| formula | space group | theory | bare Drude plasma energy [eV] | minimum unscreened plasma energy over polarizations [eV] | position of the lowest plasmon resonance [eV] | plasmonic quality factor −ε1/ε2 at 633 nm | solar absorptivity of the opaque material [%] | visible transmittance T_vis at a film thickness of 10 nm [%] |
|---|---|---|---|---|---|---|---|---|
| intermetallic Ba4CaMg3 | Pmmm, #47 | DFT (r2SCAN) | 2.59 | 2.25 | 7.11 | 0.48 | 41 | 44 |